Simulation summary

At the PET-OMat-S (machine-learned potential) level, Co3GeSi (space group Cmcm) shows an atomic volume of 12.0 Å³ per atom.
At the PBEsol level, YSc3In2N6 (space group Amm2) shows an atomic volume of 12.2 Å³ per atom.